DFT results

When the Cu–Al complex (Cu<sub>i</sub>–Al<sub>Hf</sub>) in baddeleyite-type hafnium dioxide (charge -1, spin 1/2, about C1 symmetry, nucleus: Hf with 7 O at 2.04 to 2.27 Å, 4.53 Å from the atom with the most spin) is calculated with DFT-HSE06 (remark: this charge is never the stable one), the Voronoi spin population of the atom is 0.015 electrons, the spin-up minus spin-down s occupation in the atom's PAW sphere is 0.001 electrons, the PAW-sphere p spin population of the atom is 0.001 electrons and the integrated d spin density inside the atomic PAW sphere is 0.014 electrons. When the reaction Ni(EtCp)2* + O* → Ni(EtCp)* + cyclo[C(CH2CH3)(O)CHCHCHCH]* on Ni(111) is calculated with harmonic transition-state theory on RPBE//rev-vdW-DF2 (remark: the path may rise further; only an estimate, as no saddle converged), the log10 k<sub>fwd</sub> (s⁻¹ per site, unit coverages) at 200 °C is 2.0, the log10 k<sub>fwd</sub> (s⁻¹ per site, unit coverages) at 300 °C is 3.7, the log10 k<sub>fwd</sub> (s⁻¹ per site, unit coverages) at 400 °C is 4.9 and the log10 of the reverse reaction rate per site in s⁻¹ at unit coverages and 300 °C is 1.1. When polar orthorhombic (Pca21) Hf<sub>0.75</sub>Zr<sub>0.25</sub>O<sub>2</sub> with Ga on 12.5% of the cation sites and compensating vacancies on 3.12% of the O sites (stress-free, one quasi-random Hf21Zr7Ga4O62 cell, single domain, axis 1 the long one and 3 along the polarization as counted from fluorite) is calculated with DFT-PBEsol (remark: not checked against measurements), the d33 is -2.0 pm/V, the d31 is -3.0 pm/V, the d32 is -2.3 pm/V, the d15 is -2.2 pm/V, the d24 is 9.0 pm/V and the d33,f (clamped film, along c) is -3.62 pm/V. When Ca on Al's site next to Ca on Al's site in α-Al2O3 (R-3c) (charge -1, spin 1/2, about C1 symmetry, nucleus: Al with 6 O at 1.85 to 1.98 Å, 2.76 Å from the atom with the most spin) is calculated with PBEsol on HSE06 geometries, the ²⁷Al C<sub>Q</sub> is -2.85 MHz and the Voronoi spin population of the atom is -0.003 electrons.